Computed values

With WC, we obtain for Au2YMg [P63/mmc] an atomic volume of 20.4 Å³/atom. With SOGGA, we obtain for Ru3GaC [Pm-3m] a ν (Hill average) of 0.287, a longitudinal wave speed c_L in a polycrystal of 6.803 km s⁻¹, a S-wave velocity of the polycrystalline material of 3.716 km s⁻¹ and a θ_D^el of 531.9 K. Calculations on C6H5NO3 [P21/m] with r2SCAN+D3(BJ)-ATM yield a directional harmonic mean hole mass ⟨1/m_h*⟩⁻¹ of 2.743 m₀. Calculations on IrPtCo6Si4 [Pm] (-1% biaxial strain in the (001) plane) with PET-OMat-S (machine-learned potential) yield an atomic volume of 11.6 Å³/atom. With PBEsol, we obtain for MnCoF6 [R-3] (remark: not the ground state) an atomic volume of 12.1 Å³/atom. With HSE06, we obtain for LaBaP2O8 [P-3m1] (remark: doubtful: it includes the strain energy of another functional's geometry) a formation energy per atom of -2.69 eV per atom. Calculations on CAuClSe [Cmcm] (-1.5% (010) biaxial strain) with r2SCAN+rVV10 yield a directional harmonic mean hole mass ⟨1/m_h*⟩⁻¹ of 1.198 m₀. With PBEsol, we obtain for Al3B4N7 [R3m] (+1% uniaxial strain parallel to [11-20]) an electron effective mass of 0.42 m₀. Calculations on Sn2Sc6S [P-3m1] with r2SCAN yield a formation energy per atom of -0.83 eV per atom. Calculations on CuPtK5O2 [P4/mmm] (using the K5PtAuO2 cell parameters) with r2SCAN yield a C44 of 8.54 GPa, a ν (Hill average) of 0.277, a longitudinal wave speed c_L in a polycrystal of 3.703 km s⁻¹, a S-wave velocity of the polycrystalline material of 2.057 km s⁻¹ and a θ_D^el of 223.7 K. With PBEsol, we obtain for La4GePTe2 [Cmmm] a D(E) averaged from about 0.4 eV below to about 0.4 eV above E_F of 0.401 states/eV per atom and an energy per atom referenced to the P2/m atomic arrangement of 85.27 meV per atom. Calculations on Mn2CdMgTe4 [R3m] with PBEsol+DMFT (remark: not the ground state) yield a largest persistent d-electron local moment in the paramagnet of 4.833 μB and a max. d-shell μ_inst of 4.850 μB. Calculations on La2ScGaO6 [C2/m] (on the lattice of La2ScAlO6) with PBEsol yield a directional harmonic mean hole mass ⟨1/m_h*⟩⁻¹ of 1.217 m₀. Calculations on Hf2GeSiO8 [P-4m2] (+1.5% (001) biaxial strain) with PBEsol yield a directional harmonic mean hole mass ⟨1/m_h*⟩⁻¹ of 2.884 m₀, an energy difference ΔE with respect to the unstrained lattice of 4.480 meV per atom and a direction-averaged in-plane stress σ_ip (positive for tension) of 4.258 GPa. Calculations on Pb5Te2I6 [C2/m] with LDA yield a directional harmonic mean hole mass ⟨1/m_h*⟩⁻¹ of 1.217 m₀. With r2SCAN, we obtain for SnBa2O2S2 [P21/m] an atomic volume of 23.7 Å³/atom. With HSE06, we obtain for InAlNb6 [Pm-3] a formation energy per atom of -0.15 eV per atom. With PBEsol, we obtain for SnMnMg [P4/nmm] (↑↓↑↓ spin stacking of (100) planes) a net spin moment of 0.00 Bohr magnetons per atom. With PET-OMat-S (machine-learned potential), we obtain for GaZnFe4N2 [P-6m2] (remark: doubtful: it relaxed to a cell whose proportions differ from the given one's by over 8%) a C44 of 70.74 GPa, a ν (Hill average) of 0.294, a longitudinal wave speed c_L in a polycrystal of 5.226 km s⁻¹, a S-wave velocity of the polycrystalline material of 2.823 km s⁻¹ and a θ_D^el of 424.9 K. With vdW-DF-cx, we obtain for Hf2MgB6 [P6/mmm] (remark: doubtful: it includes the strain energy of another functional's geometry) a formation energy per atom of -0.78 eV per atom. With HSE06, we obtain for Sn2GeTeSe3 [P1] (ordered, space group P1, 42% unlike pairs) a D(E) averaged from about 0.4 eV below to about 0.4 eV above E_F of 0.287 states/eV per atom. With r2SCAN, we obtain for TaZn3 [P-6m2] (remark: without LO-TO splitting) an ω_max(Γ) of 222 1/cm. With r2SCAN, we obtain for Pt3TiTa4 [Cmmm] a D(E) averaged from about 0.2 eV below to about 0.2 eV above E_F of 0.654 states/eV per atom. Calculations on HfCa2Se4 [I4/mmm] with PBEsol yield a formation energy per atom of -1.45 eV per atom.